r2SCAN gives NiRhZn$_4$ (No. 12) a volume-normalised absorption cross-section of a small spherical particle in water over 400–700 nm of 20 μm²/μm³ and a volume-normalised absorption cross-section of a small spherical particle in water over 700–1350 nm of 5.2 μm²/μm³. r2SCAN+rVV10 predicts that Bi2SbSe3 (P-3m1) has a volume-normalised absorption cross-section of a small spherical particle in water over 400–700 nm of 5.2 μm²/μm³ and a volume-normalised absorption cross-section of a small spherical particle in water over 700–1350 nm of 2.0 μm²/μm³. r2SCAN predicts that YZrRu$_2$ (No. 225) has a volume-normalised absorption cross-section of a small spherical particle in water over 400–700 nm of 13 μm²/μm³ and a volume-normalised absorption cross-section of a small spherical particle in water over 700–1350 nm of 6.4 μm²/μm³. r2SCAN predicts that NbRuPtCu (Pmmm) has a volume-normalised absorption cross-section of a small spherical particle in water over 400–700 nm of 7.5 μm²/μm³ and a volume-normalised absorption cross-section of a small spherical particle in water over 700–1350 nm of 2.3 μm²/μm³. r2SCAN gives Y$_2$RuRhZn (No. 44) a volume-normalised absorption cross-section of a small spherical particle in water over 400–700 nm of 14 μm²/μm³ and a volume-normalised absorption cross-section of a small spherical particle in water over 700–1350 nm of 5.5 μm²/μm³. r2SCAN predicts that Mg$_2$AgAu$_3$ (No. 123) has a volume-normalised absorption cross-section of a small spherical particle in water over 400–700 nm of 15 μm²/μm³ and a volume-normalised absorption cross-section of a small spherical particle in water over 700–1350 nm of 1.9 μm²/μm³. r2SCAN gives ordered NbNiGe$_{0.5}$Si$_{0.5}$ (No. 26) a volume-normalised absorption cross-section of a small spherical particle in water over 400–700 nm of 12 μm²/μm³ and a volume-normalised absorption cross-section of a small spherical particle in water over 700–1350 nm of 4.4 μm²/μm³. r2SCAN gives Th$_2$Ru$_2$Tl (No. 65) a volume-normalised absorption cross-section of a small spherical particle in water over 400–700 nm of 11 μm²/μm³ and a volume-normalised absorption cross-section of a small spherical particle in water over 700–1350 nm of 5.0 μm²/μm³. r2SCAN+rVV10 predicts that La$_6$NiOs$_2$Br$_3$ (No. 12) has a volume-normalised absorption cross-section of a small spherical particle in water over 400–700 nm of 12 μm²/μm³ and a volume-normalised absorption cross-section of a small spherical particle in water over 700–1350 nm of 7.7 μm²/μm³. r2SCAN gives HoZnSn2 (P4/nmm) a volume-normalised absorption cross-section of a small spherical particle in water over 400–700 nm of 11 μm²/μm³ and a volume-normalised absorption cross-section of a small spherical particle in water over 700–1350 nm of 6.1 μm²/μm³. r2SCAN predicts that YbPtIn2 (Cmcm) has a volume-normalised absorption cross-section of a small spherical particle in water over 400–700 nm of 16 μm²/μm³ and a volume-normalised absorption cross-section of a small spherical particle in water over 700–1350 nm of 6.0 μm²/μm³. r2SCAN gives La$_5$PtIn$_2$ (No. 55) a volume-normalised absorption cross-section of a small spherical particle in water over 400–700 nm of 25 μm²/μm³ and a volume-normalised absorption cross-section of a small spherical particle in water over 700–1350 nm of 5.8 μm²/μm³.